Calculated properties

[r2SCAN on HSE06 geometries] tetragonal germanium(IV) oxide, F_O–V_O, charge 0, spin 1/2, about C2v symmetry, nucleus: O with 3 Ge at 1.88 to 1.89 Å, 4.37 Å from the atom with the most spin, mean of 4 alike (remark: in a test radical the isotropic part was over 25% off the all-electron value): isotropic hyperfine parameter a for ¹⁷O = -8.79 MHz, anisotropic ¹⁷O hyperfine coupling constant b (A∥ = a + 2b) = -0.87 MHz
[DD-PBE0 on HSE06 geometries] monoclinic ZrO2 (P21/c), C on O's site next to Hf on Zr's site, charge -1, spin 1/2, on the O site with 4 Zr at a mean 2.21 Å, about C1 symmetry, nucleus: O with 2 Zr at 2.05 to 2.06 Å and 1 Hf at 2.16 Å, 2.95 Å from the atom with the most spin (remark: this charge is never the stable one): isotropic hyperfine parameter a for ¹⁷O = -6.57 MHz, anisotropic ¹⁷O hyperfine coupling constant b (A∥ = a + 2b) = -3.43 MHz, C_Q(¹⁷O) = -0.62 MHz, atomic spin population (Voronoi partitioning) = 0.022 electrons
[PBEsol on HSE06 geometries] HfSiO4 (hafnium(IV) silicate) (I41/amd, No. 141), La_Hf defect, charge +1, spin 1, about C1 symmetry, nucleus: O with 1 Si at 1.66 Å and 2 Hf at 2.19 to 2.29 Å, 2.25 Å from the atom with the most spin (remark: the defect's images may have set the spin's place): isotropic hyperfine parameter a for ¹⁷O = -16.9 MHz, anisotropic ¹⁷O hyperfine coupling constant b (A∥ = a + 2b) = -24.8 MHz, atomic spin population (Voronoi partitioning) = 0.311 electrons
[hybrid DFT (HSE06)] monoclinic hafnium(IV) oxide, Sr_Hf–Ta_Hf, charge 0, spin 1/2, about C1 symmetry, nucleus: O with 1 O at 2.08 Å and 4 Hf at 2.19 to 2.46 Å, 2.08 Å from the atom with the most spin: isotropic hyperfine parameter a for ¹⁷O = -81.2 MHz, anisotropic ¹⁷O hyperfine coupling constant b (A∥ = a + 2b) = -69.0 MHz, C_Q(¹⁷O) = -6.36 MHz, quadrupolar asymmetry parameter η_Q = 0.05, atomic spin population (Voronoi partitioning) = 0.421 electrons, spin-up minus spin-down s occupation in the atom's PAW sphere = 0.013 electrons
[DD-PBE0 on HSE06 geometries] ordered Hf0.5Zr0.5O2 (Pc, No. 7), La_Hf–La_Zr, polar orthorhombic phase, Hf and Zr in alternate (001) planes, charge -1, spin 1/2, about C1 symmetry, nucleus: O with 1 Hf at 1.99 Å, 1 Zr at 2.15 Å, 1 O at 2.26 Å and 1 La at 2.57 Å, 2.26 Å from the atom with the most spin (remark: this charge is never the stable one; the defect's images may have set the spin's place): isotropic hyperfine parameter a for ¹⁷O = -43.4 MHz, anisotropic ¹⁷O hyperfine coupling constant b (A∥ = a + 2b) = -64.8 MHz, C_Q(¹⁷O) = -6.78 MHz, atomic spin population (Voronoi partitioning) = 0.404 electrons
[DD-PBE0 on HSE06 geometries] theta-aluminum(III) oxide, N_O–V_Al, charge +1, spin 1/2, on the Al site with 4 O at a mean 1.77 Å and the O site with 3 Al at a mean 1.83 Å, about C1 symmetry, nucleus: O with 3 Al at 1.74 to 1.90 Å, 2.63 Å from the atom with the most spin: isotropic hyperfine parameter a for ¹⁷O = -8.25 MHz, anisotropic ¹⁷O hyperfine coupling constant b (A∥ = a + 2b) = -2.98 MHz, C_Q(¹⁷O) = 3.17 MHz, atomic spin population (Voronoi partitioning) = 0.015 electrons
[hybrid DFT (HSE06)] wurtzite zinc monoxide, Cr_Zn defect, charge +1, spin 3/2, about Cs symmetry, nucleus: O with 1 Cr at 1.91 Å and 3 Zn at 1.99 to 2.04 Å, 1.91 Å from the atom with the most spin, mean of 2 alike: isotropic hyperfine parameter a for ¹⁷O = -8.87 MHz, anisotropic ¹⁷O hyperfine coupling constant b (A∥ = a + 2b) = -2.51 MHz, C_Q(¹⁷O) = 1.15 MHz, quadrupolar asymmetry parameter η_Q = 0.82, atomic spin population (Voronoi partitioning) = 0.052 electrons, spin-up minus spin-down s occupation in the atom's PAW sphere = 0.003 electrons
[PBEsol on HSE06 geometries] rutile TiO2 (P42/mnm), Ru on Ti's site, charge +1, spin 3/2, about D2h symmetry, nucleus: O with 3 Ti at 1.94 to 1.99 Å, 4.57 Å from the atom with the most spin, mean of 8 alike: isotropic hyperfine parameter a for ¹⁷O = -0.12 MHz, anisotropic ¹⁷O hyperfine coupling constant b (A∥ = a + 2b) = -0.36 MHz, atomic spin population (Voronoi partitioning) = 0.005 electrons
[PBEsol on HSE06 geometries] C (Fd-3m), O on C's site next to S on C's site, charge +1, spin 1/2, about Cs symmetry, nucleus: O with 2 C at 1.39 Å, part of the defect, 2.02 Å from the atom with the most spin: isotropic hyperfine parameter a for ¹⁷O = -148 MHz, anisotropic ¹⁷O hyperfine coupling constant b (A∥ = a + 2b) = -12.3 MHz, C_Q(¹⁷O) = -12.6 MHz, atomic spin population (Voronoi partitioning) = 0.091 electrons
[r2SCAN on HSE06 geometries] rutile tin(IV) oxide, Mo_Sn defect, charge 0, spin 1, about C2h symmetry, nucleus: O with 2 Sn at 2.05 to 2.06 Å and 1 Mo at 2.06 Å, 2.06 Å from the atom with the most spin, mean of 2 alike (remark: in a test radical the isotropic part was over 25% off the all-electron value): isotropic hyperfine parameter a for ¹⁷O = -2.70 MHz, anisotropic ¹⁷O hyperfine coupling constant b (A∥ = a + 2b) = -2.31 MHz
[PBEsol on HSE06 geometries] monoclinic gallium sesquioxide, Ca_Ga defect, charge +1, spin 1, on the Ga site with 6 O at a mean 2.00 Å, about C1 symmetry, nucleus: O with 3 Ga at 1.91 to 2.06 Å, 4.92 Å from the atom with the most spin: isotropic hyperfine parameter a for ¹⁷O = -22.2 MHz, anisotropic ¹⁷O hyperfine coupling constant b (A∥ = a + 2b) = -26.7 MHz, C_Q(¹⁷O) = -1.14 MHz, atomic spin population (Voronoi partitioning) = 0.341 electrons
[r2SCAN on HSE06 geometries] MgO (magnesium monoxide) (Fm-3m, No. 225), Na_Mg–Na_Mg, charge 0, spin 1, about D2h symmetry, nucleus: O with 5 Mg at 2.04 to 2.12 Å and 1 Na at 2.19 Å, 3.15 Å from the atom with the most spin, mean of 4 alike (remark: HSE06, which gave the structure, may spread the hole too far; in a test radical the isotropic part was over 25% off the all-electron value): isotropic hyperfine parameter a for ¹⁷O = -3.19 MHz, anisotropic ¹⁷O hyperfine coupling constant b (A∥ = a + 2b) = -2.96 MHz